When O2/Nb(110), clean surface (coverage 0.81 per nm², reacted: split into 2 × O (on Nb), 1 O-O bond opened) is calculated with r2SCAN+rVV10, the summed Bader charge over the original adsorbate atoms is -2.46 e, the Δφ upon adsorption is -0.07 eV and the absolute Hirshfeld spin moment of the adsorbate is 0.00 μB.